First-principles data

Q: What does DFT-PBEsol give for rhombohedral CsLaSeTe (R3m)?
A: The static relative permittivity is 13.

Task: estimate the DFT-PBEsol result for SnMg2F6 (P-62m).
Answer: static relative permittivity 13

Task: estimate the DFT-PBEsol result for tetragonal TiSnO₃.
Answer: static relative permittivity 67

Task: estimate the DFT-PBEsol result for rhombohedral LuNa₃Cl₆ (R3̄).
Answer: static relative permittivity 7

Q: What does DFT-PBEsol give for tetragonal Cu₂MgI₄ (I4̄2m)?
A: The static relative permittivity is 7.

Task: estimate the DFT-PBEsol result for orthorhombic ordered Ga₀.₂₅Al₀.₇₅P (Pmm2) (-0.75% (100) biaxial strain).
Answer: static relative permittivity 11

Q: What does DFT-PBEsol give for HfZrO4 (I41/a) (+0.5% biaxial strain in the (001) plane)?
A: The static relative permittivity is 65.
As measured, Hf0.5Zr0.5O2 (alloy, Pca21) has a static permittivity of 36 (10 nm film, 1 kHz, zero bias, oxygen-rich (10 s ozone dose), ferroelectric, small-signal capacitance).

Q: What does DFT-PBEsol give for Ba2AlAgO4 (P4/mmm)?
A: The static relative permittivity is 16.

Task: estimate the DFT-PBEsol result for double perovskite Cs2AgAsCl6 (Fm-3m).
Answer: static relative permittivity 13

Q: What does r²SCAN+D4 give for rhombohedral hexalithium uranate (Li₆UO₆) (R3̄m) (+3% biaxial (0001) strain at constant perpendicular cell length)?
A: The static relative permittivity is 7.

Task: estimate the DFT-PBEsol result for orthorhombic ordered In₀.₂₅Al₀.₇₅P (Amm2).
Answer: static relative permittivity 11

Task: estimate the DFT-PBEsol result for Rb4CdAs2 (R-3m) (remark: doubtful).
Answer: static relative permittivity 9

Task: estimate the r²SCAN+D4 result for C4H6O2Te2 (P-1).
Answer: static relative permittivity 5

Task: estimate the DFT-PBEsol result for orthorhombic PdK₂Se₂ (Cmc2₁).
Answer: static relative permittivity 10

Task: estimate the DFT-PBEsol result for rhombohedral AlInS₃ (R3c) (+1% (0001) biaxial strain).
Answer: static relative permittivity 19

Task: estimate the DFT-PBEsol result for tetragonal TcRb₂CsO₄ (I4̄).
Answer: static relative permittivity 10

Q: What does DFT-r2SCAN give for orthorhombic lead dichloride?
A: The static relative permittivity is 34.
In experiments on PbCl2 (Pnma), the static permittivity is 33.5 (293 K, at 500 kHz).

Q: What does DFT-PBEsol give for BeCd3SeTe3 (Amm2) (remark: doubtful)?
A: The static relative permittivity is 11.

Task: estimate the DFT-PBEsol result for tetragonal ordered Hf₀.₅Zr₀.₂₅Ti₀.₂₅O₂ (P4̄2m) (+1% (001) biaxial strain).
Answer: static relative permittivity 31

Task: estimate the DFT-PBEsol result for triclinic GaSeTe (P1) (remark: doubtful).
Answer: static relative permittivity 32

Task: estimate the DFT-PBEsol result for wurtzite MgS (P63mc) (started as wurtzite).
Answer: static relative permittivity 7
In the lab, MgS (rock salt, Fm-3m) shows a static permittivity of 11.

Task: estimate the DFT-PBEsol result for rhombohedral HgPtF₆ (R3̄).
Answer: static relative permittivity 7

Task: estimate the DFT-r2SCAN result for tetragonal indium germanate (In₂Ge₂O₇) (P4₃2₁2).
Answer: static relative permittivity 12

Task: estimate the DFT-PBEsol result for rhombohedral TaBiBa₂O₆ (under 6 GPa).
Answer: static relative permittivity 53

Task: estimate the DFT-PBEsol result for NaBeAs (P63/mmc) (+1% biaxial strain in the (10-10) plane) (remark: doubtful).
Answer: static relative permittivity 13

Q: What does DFT-r2SCAN give for orthorhombic yttrium(III) oxide (Y₂O₃) (Pbca)?
A: The static relative permittivity is 17.
Experiment gives Y2O3 (Ia-3) a static permittivity of 15 (approximate value).

Task: estimate the DFT-PBEsol result for 4H-germanium carbide (P6₃mc) (uniaxial [0001] strain of -3%).
Answer: static relative permittivity 11

Q: What does DFT-PBEsol give for orthorhombic Zn₂SrO₃ (Immm)?
A: The static relative permittivity is 26.

Task: estimate the DFT-PBEsol result for cubic magnesium scandium sulfide (MgSc₂S₄) (Fd3̄m) (uniaxially strained by +3% along [001], zero transverse strain).
Answer: static relative permittivity 16

Task: estimate the DFT-r2SCAN result for high-temperature WLa₂O₆ (-1.5% (001) biaxial strain).
Answer: static relative permittivity 21

Task: estimate the DFT-r2SCAN result for 21H-silicon carbide (P3m1).
Answer: static relative permittivity 10
As measured, SiC (6H, P63mc) has a static permittivity of 9.6 (298 K).

Task: estimate the DFT-PBEsol result for rhombohedral AlInZn₃Se₆ (R3) (remark: doubtful).
Answer: static relative permittivity 10